First-principles data

According to r2SCAN+rVV10 with HSE06 band edges, an orthorhombic Mo2C(101)/rhombohedral BaSnF6(11-20) stack (remark: this method failed a lab check: a barrier's change between two metals on one substrate) has an n-type Schottky barrier of 0.638 eV and a p-type Schottky barrier of 7.11 eV.

According to r2SCAN+rVV10 with HSE06 band edges, a tetragonal Pt3Ge(101)/cubic RbF(100) stack (remark: this method failed a lab check: a barrier's change between two metals on one substrate) has an n-type Schottky barrier of 2.97 eV and a p-type Schottky barrier of 4.77 eV.

At the r2SCAN+rVV10 with HSE06 band edges level, a tetragonal Ta2B(001)/cubic BN(100) stack (remark: this method failed a lab check: a barrier's change between two metals on one substrate) shows an n-type Schottky barrier of 2.01 eV and a p-type Schottky barrier of 3.78 eV.

At the r2SCAN+rVV10 with HSE06 band edges level, Fm-3m TiN(100) on Fm-3m SrO(100) (remark: this method failed a lab check: a barrier's change between two metals on one substrate) shows an n-type Schottky barrier of 1.10 eV and a p-type Schottky barrier of 3.67 eV.

According to r2SCAN with HSE06 band edges, V3Si/AlSb(001) (remark: this method failed a lab check: a barrier's change between two contacts on one III–V crystal; this method failed a lab check: a barrier's change between two nitrides or other such compounds on Si or Ge) has an n-type Schottky barrier of 0.983 eV and a p-type Schottky barrier of 0.588 eV.

At the r2SCAN+rVV10 with HSE06 band edges level, an orthorhombic TiGe2(111)/hexagonal ZnS(10-10) stack (remark: this method failed a lab check: a barrier's change between two metals on one substrate) shows an n-type Schottky barrier of 1.91 eV and a p-type Schottky barrier of 1.53 eV.

At the r2SCAN+rVV10 with HSE06 band edges level, Pt(001)/KMgF3(110) shows an n-type Schottky barrier of 4.25 eV.

According to r2SCAN+rVV10 with HSE06 band edges, Fm-3m Cu(100) on I4/mmm SnF4(001), fit 2 (remark: this method failed a lab check: a barrier's change between two metals on one substrate) has an n-type Schottky barrier of 0.00867 eV and a p-type Schottky barrier of 5.53 eV.

At the r2SCAN+rVV10 with HSE06 band edges level, a fcc Pt(110)/rock-salt CdO(100) stack, coincidence cell 2 (remark: this method failed a lab check: a barrier's change between two metals on one substrate) shows an n-type Schottky barrier of -0.673 eV and a p-type Schottky barrier of 1.55 eV.

At the r2SCAN+rVV10 with HSE06 band edges level, a hexagonal YCu5(10-10)/hexagonal AlN(11-20) stack (remark: this method failed a lab check: a barrier's change between two metals on one substrate) shows an n-type Schottky barrier of 2.64 eV and a p-type Schottky barrier of 3.01 eV.

At the r2SCAN+rVV10 with HSE06 band edges level, ML GeS contacted by HfN(100) (remark: the sheet didn't stay whole; this method failed a lab check: a barrier's change between two contacts, against spectra) shows an n-type Schottky barrier of 0.607 eV and a p-type Schottky barrier of 1.79 eV.

According to r2SCAN+rVV10 with HSE06 band edges, P4/nmm HfSiS(001) on P4/nmm LaSF(001) (remark: this method failed a lab check: a barrier's change between two metals on one substrate) has an n-type Schottky barrier of 0.267 eV and a p-type Schottky barrier of 2.09 eV.

According to r2SCAN+rVV10 with HSE06 band edges, an α-Ga(001)/cubic GaP(111)B stack (remark: this method failed a lab check: a barrier's change between two metals on one substrate) has an n-type Schottky barrier of 1.60 eV and a p-type Schottky barrier of 0.616 eV.

At the r2SCAN+rVV10 with HSE06 band edges level, Mg(0001)/YF3(111) shows an n-type Schottky barrier of 2.94 eV.

According to r2SCAN+rVV10 with HSE06 band edges, a cubic PrB6(111)/hexagonal Si3N4(10-10) stack (remark: this method failed a lab check: a barrier's change between two metals on one substrate; 4f levels left out) has an n-type Schottky barrier of 3.69 eV and a p-type Schottky barrier of 2.10 eV.

At the r2SCAN+rVV10 with HSE06 band edges level, a CsCl-type NdCd(110)/orthorhombic AlGaN2(100) [wurtzite (11-20)] stack (remark: this method failed a lab check: a barrier's change between two metals on one substrate; 4f levels left out) shows an n-type Schottky barrier of 2.01 eV and a p-type Schottky barrier of 2.38 eV.

At the r2SCAN+rVV10 with HSE06 band edges level, a fcc Au(100)/cubic GaAs(100) stack, coincidence cell 3 (remark: this method failed a lab check: a barrier's change between two metals on one substrate) shows an n-type Schottky barrier of 1.14 eV and a p-type Schottky barrier of 0.169 eV. In the lab, Au on GaAs shows a Schottky barrier for electrons of 0.9 eV (n-type, approximate value) and a Schottky barrier for holes of 0.5 eV (single crystal, (100) face, p-type, I-V).

At the r2SCAN+rVV10 with HSE06 band edges level, a δ-Ni2Si(001)/rhombohedral InF3(10-14) stack (remark: this method failed a lab check: a barrier's change between two metals on one substrate) shows an n-type Schottky barrier of 1.70 eV and a p-type Schottky barrier of 4.74 eV.

According to r2SCAN+rVV10 with HSE06 band edges, Rh(001)/LiF(110) has an n-type Schottky barrier of 6.18 eV.

According to r2SCAN+rVV10 with HSE06 band edges, a cubic LuS(100)/cubic MgS(100) stack (remark: this method failed a lab check: a barrier's change between two metals on one substrate) has an n-type Schottky barrier of 0.0568 eV and a p-type Schottky barrier of 3.78 eV.

At the r2SCAN+rVV10 with HSE06 band edges level, an α-Al(100)/hexagonal PbI2(0001) stack (remark: this method failed a lab check: a barrier's change between two metals on one substrate) shows an n-type Schottky barrier of -0.112 eV and a p-type Schottky barrier of 2.31 eV.

According to r2SCAN+rVV10 with HSE06 band edges, a tetragonal W2B(001)/mullite-type Bi2Al4O9(001) stack (remark: this method failed a lab check: a barrier's change between two metals on one substrate) has an n-type Schottky barrier of 1.56 eV and a p-type Schottky barrier of 2.30 eV.

At the r2SCAN+rVV10 with HSE06 band edges level, an orthorhombic Y4C5(110)/cubic BaO(100) stack (remark: this method failed a lab check: a barrier's change between two metals on one substrate) shows an n-type Schottky barrier of -0.0832 eV and a p-type Schottky barrier of 3.31 eV.

At the r2SCAN+rVV10 with HSE06 band edges level, a fcc Au(111)/cubic BaTe(100) stack (remark: this method failed a lab check: a barrier's change between two metals on one substrate) shows an n-type Schottky barrier of 0.816 eV and a p-type Schottky barrier of 1.23 eV.

At the r2SCAN with hybrid band edges level, an a-Lu0.6P0.4O1.16N0.5 gate dielectric on 4H-SiC (remark: a learned potential made the glass; this method failed a lab check: barrier for electrons) shows an Ec(Lu0.6P0.4O1.16N0.5) - Ec(4H-SiC) of 1.54 eV.

At the r2SCAN+rVV10 with HSE06 band edges level, a tetragonal Hf2Si(101)/cubic ZnS(110) stack (remark: this method failed a lab check: a barrier's change between two metals on one substrate) shows an n-type Schottky barrier of 1.25 eV and a p-type Schottky barrier of 2.15 eV.

At the r2SCAN+rVV10 with HSE06 band edges level, Nb(110)/polar orthorhombic hafnia-type ZrO2(210) shows an n-type Schottky barrier of 1.27 eV.

At the r2SCAN+rVV10 with HSE06 band edges level, a hexagonal Cd(0001)/cubic C(111) stack (remark: this method failed a lab check: a barrier's change between two metals on one substrate) shows an n-type Schottky barrier of 4.03 eV and a p-type Schottky barrier of 1.28 eV.

At the r2SCAN with HSE06 band edges level, Mo/GaAs(110) (remark: this method failed a lab check: a barrier's change between two contacts on one III–V crystal; this method failed a lab check: a barrier's change between two nitrides or other such compounds on Si or Ge) shows an n-type Schottky barrier of 0.431 eV and a p-type Schottky barrier of 0.794 eV. Experiment gives Mo on GaAs a Schottky barrier for electrons of 1.04 eV (300 K, n-type, highest reported value) and a Schottky barrier for holes of 0.575 eV (p++ heavily doped).

At the r2SCAN with HSE06 band edges level, AuGa2 on BP(001) (remark: this method failed a lab check: a barrier's change between two contacts on one III–V crystal; this method failed a lab check: a barrier's change between two nitrides or other such compounds on Si or Ge) shows an n-type Schottky barrier of 0.905 eV and a p-type Schottky barrier of 1.04 eV.

According to r2SCAN+rVV10 with HSE06 band edges, a fcc Pt(100)/cubic GaSb(110) stack, coincidence cell 2 (remark: this method failed a lab check: a barrier's change between two metals on one substrate) has an n-type Schottky barrier of 0.403 eV and a p-type Schottky barrier of 0.211 eV.

According to r2SCAN+rVV10 with HSE06 band edges, Pbcn W2C(101) on F-43m ScPtSb(110) (remark: this method failed a lab check: a barrier's change between two metals on one substrate) has an n-type Schottky barrier of 0.797 eV and a p-type Schottky barrier of -0.0204 eV.